Simulation summary

compound; symmetry; system; method; remark; result
NbTaGe; Fmmm; -1% [001] uniaxial strain; DFT (r2SCAN); -; "lattice constant a 5.305 Å; lattice constant b 8.760 Å; lattice constant c 8.686 Å; density 11.40 g/cm³; mean distance to the nearest neighbour 2.664 Å; shortest distance from Ta to its first shell of neighbours 2.675 Å"
Mo2ReS5Te; Cm; -; LAK; doubtful: it includes the strain energy of another functional's geometry; formation energy -0.63 eV/atom
LiNa3H4; Pm-3m; -; DFT (LDA); -; "mean electronic relative permittivity 3.506; long-wavelength refractive index (mean over directions) 1.873; birefringence (extraordinary less ordinary index) 0.000"
GaPd2Mg; P4/mmm; -; DFT (r2SCAN); -; "density of states within about 0.2 eV of the Fermi level 0.392 states/eV per atom; mean Fermi velocity 7.286 10⁵ m/s"